First-principles data

Crystal, Symmetry, Case, Theory, Result
rhombohedral Zn6S5Se, "R3m, No. 160", -, DFT-r2SCAN, lowest optical phonon at the zone centre (negative if imaginary) 39.61 cm⁻¹; mean lattice thermal conductivity at 300 K 18.80 W/(m K); lattice thermal conductivity across the c axis at 300 K 20.56 W/(m K); lattice thermal conductivity along the c axis at 300 K 15.27 W/(m K); mean lattice thermal conductivity at 300 K with a single isotope of each element 19.80 W/(m K)
trigonal Rh3P3ICl5, "P31m, No. 157", -, DFT (LDA), bulk modulus 39 GPa
hexagonal CSi3, "P-6m2, No. 187", "+2.25% biaxial strain in the (0001) plane, other dimensions held", DFT-r2SCAN, "density of states within about 0.2 eV of the Fermi level 0.110 states/eV per atom; energy relative to the unstrained cell 12.74 meV/atom; mean in-plane stress, positive in tension 5.962 GPa"
monoclinic SnBr2I2, "C2/c, No. 15", at 4.5 GPa, PBEsol+D3(BJ), calculated band gap 1.08 eV
trigonal BeS, "P-3m1, No. 164", -3% biaxial strain in the (0001) plane, PBEsol+D3(BJ), "energy relative to the unstrained cell 19.91 meV/atom; mean in-plane stress, positive in tension -7.623 GPa"
tetragonal CdSc2Se4, "P-42m, No. 111", -, r2SCAN+D3(BJ), mean electronic relative permittivity 5.555; long-wavelength refractive index (mean over directions) 2.357; birefringence (extraordinary less ordinary index) -0.051
tetragonal IrPd5As, "P4/mmm, No. 123", -, DFT-PBEsol, elastic constant C13 167.7 GPa; elastic constant C33 243.7 GPa; elastic constant C44 70.75 GPa; largest spin moment on one atom 0.704 μB; Poisson's ratio (Hill average) 0.371; longitudinal speed of sound in a polycrystal 4.690 km/s
NbMoN, P31m, -, optB88-vdW, density of states within about 0.2 eV of the Fermi level 0.670 states/eV per atom